Simulation summary

hybrid DFT (HSE06) predicts that interstitial Ar in BiSbTe3 (P2/m) (an ordered alloy) has a r_min(Ar–Te), charge state q = 0 of 3.18 angstrom.